Crystal	Symmetry	Case	Method	Remark	Result
aluminum antimonide (AlSb)	F-43m, No. 216	Ir$_\text{Al}$ defect	HSE06	-	full width at half maximum of the emission band at 300 K for hole capture at charge -1 0.22 eV
orthorhombic Sb2Se3	Pnma	interstitial Ni	HSE06	a lower state may be missing; this method missed its lab check on levels	full width at half maximum of the emission band at 300 K for hole capture at charge 0 0.33 eV
Al$_{2}$MgO$_{4}$ spinel	Fd-3m, No. 227	Ar$_\text{i}$ defect	HSE06	not converged with the cell's size; a lower state may be missing; the carriers may be the host's own; a charge may not be stable; this method missed its lab check on levels	FWHM at 300 K of the luminescence from electron capture by a centre of charge +1 1.03 eV
GaAl3P4	P-43m	Pd on Al's site, an ordered alloy	DD-RSH-CAM	-	FWHM at 300 K of the luminescence from electron capture by a centre of charge 0 0.26 eV
magnesium zinc selenide (MgZn$_{3}$Se$_{4}$)	P-43m, No. 215	Mo$_\text{i}$ defect, chemically ordered alloy	DD-RSH-CAM	a lower state may be missing; this method missed its lab check on levels	full width at half maximum of the emission band at 300 K for hole capture at charge +1 0.32 eV
α-As$_{2}$Se$_{3}$	-	Ni$_\text{As}$ defect, site 4e (3 × Se, mean bond length 2.42 Å)	DD-RSH-CAM	a less sure level; this method missed its lab check on levels	FWHM at 300 K of the luminescence from electron capture by a centre of charge 0 0.29 eV
cubic Sc2O3	Ia-3	Ag on Sc's site, on the 8a site with 6 O neighbours at a mean 2.12 Å	HSE06	-	FWHM at 300 K of the luminescence from electron capture by a centre of charge -1 0.72 eV
GaAlSb2	P-4m2	interstitial Mo, an ordered alloy	DD-RSH-CAM	a lower state may be missing; this method missed its lab check on levels	FWHM at 300 K of the luminescence from electron capture by a centre of charge +1 0.20 eV